Calculated properties

Q: What does GGA-PBEsol give for ilmenite-type zinc tin trioxide (space group R-3)?
A: The elastic stiffness c33 is 213.3 GPa and the elastic stiffness c44 is 27.62 GPa.

Q: What does r²SCAN give for Al<sub>2</sub>AsSb (space group P3m1)?
A: The elastic stiffness c33 is 138.7 GPa, the elastic stiffness c44 is 29.54 GPa, the Poisson's ratio ν<sub>H</sub> in the Hill approximation is 0.260, the H<sub>V</sub> (empirical estimate) is 5.509 GPa, the polycrystalline P-wave velocity is 5.311 km s⁻¹ and the aggregate shear-wave velocity V<sub>S</sub> is 3.025 km s⁻¹.

Q: What does GGA-PBEsol give for 2H-aluminium nitride?
A: The elastic stiffness c33 is 355.6 GPa and the elastic stiffness c44 is 111.7 GPa.
In the lab, it shows a C33 of 389 GPa (wurtzite, 298 K) and a C44 of 125 GPa (wurtzite, 298 K).

Q: What does GGA-PBEsol give for Sr6SiN2S (space group P4/mmm)?
A: The elastic stiffness c33 is 109.0 GPa and the elastic stiffness c44 is 25.57 GPa.

Task: estimate the GGA-PBE result for NaInF<sub>4</sub> (space group R-3m).
Answer: elastic stiffness c33 79.40 GPa, elastic stiffness c44 29.29 GPa, Poisson's ratio ν<sub>H</sub> in the Hill approximation 0.324, polycrystalline P-wave velocity 4.502 km s⁻¹, aggregate shear-wave velocity V<sub>S</sub> 2.295 km s⁻¹ and Debye temperature from elastic constants 320.8 K

Q: What does DFT-LDA give for tantalum monophosphide (space group P-62m)?
A: The elastic stiffness c33 is 305.5 GPa and the elastic stiffness c44 is 90.34 GPa.

Task: estimate the GGA-PBEsol result for Cs<sub>4</sub>HfGeCl<sub>12</sub> (space group R-3m).
Answer: elastic stiffness c33 20.50 GPa, elastic stiffness c44 5.43 GPa, Poisson's ratio ν<sub>H</sub> in the Hill approximation 0.272, polycrystalline P-wave velocity 2.279 km s⁻¹, aggregate shear-wave velocity V<sub>S</sub> 1.276 km s⁻¹ and Debye temperature from elastic constants 135.7 K

Task: estimate the GGA-PBEsol result for CuAlC<sub>2</sub>O<sub>6</sub> (space group R-3).
Answer: elastic stiffness c33 123.7 GPa and elastic stiffness c44 4.92 GPa